Simulation summary

Compound; Symmetry; Functional; Hole mass (harmonic mean over directions) [m_e]
Ge1 Mg1 Se2; P3m1; GLLB-SC; 0.133